Simulation summary

formula & system & method & remark & result \\
\hline
surface reaction MoCl$_{4}$_ads → MoCl$_{3}$_ads + Cl_ads on Mo(321) with 5.4 × 10¹⁴ cm⁻² of preadsorbed Si & 1.11 nm² surface supercell & harmonic transition-state theory on RPBE//rev-vdW-DF2 & may be too fast, as any rise to the separated fragments isn't counted & log10 γ at 300 °C, γ = reaction probability per gas-surface collision 0.0 \\
reaction Rh(MeCp)(chd)* → Rh(cyclo[CH2CHCHCHCHCH])(MeCp)* + H* on Rh(211) precovered with 7.9 O per nm² & 1.78 nm² cell, chd: 1,3-cyclohexadiene & harmonic transition-state theory on rev-vdW-DF2 & this method missed its lab check on clean surfaces' barriers; the surface itself rearranges; the layer rearranges into a higher form than its reference, and a lower one may exist; may be too fast, as any rise to the separated fragments isn't counted & log10(s$_{r}$) at 300 °C, with s$_{r}$ the reactive sticking coefficient without blocking by the layer -4.9 \\